{"formula": "fluorinated (-111) surface of monoclinic HfO2 with 18.3 F atoms per nm²", "case": "F atom (bonded to C; one of 6 alike) of intact adsorbed hexafluoroacetylacetone (enol), at a coverage of 0.76/nm²", "xc": "HSE06 ΔSCF on r2SCAN+rVV10 geometries", "remark": "not checked against measurements; the surface is metastable, as it has a lower form; a bond of the surface opens", "F 1s binding energy shift with respect to F bonded to C in Hhfac vapor, average of 6 like atoms [eV]": -0.09}